DFT results

rev-vdW-DF2 run on Ta(N(CH3)2)2(NH2) adsorbed on N-terminated ε-TaN(10-11) finished: nearest surface N distance from adsorbate Ta = 2.18 Å, shortest tantalum-tantalum bond from adsorbate to surface = 2.77 Å, nearest surface Ta distance from adsorbate N = 2.21 Å, longest Ta–N bond in the adsorbed species = 2.19 Å, longest C–N bond in the adsorbed species = 1.49 Å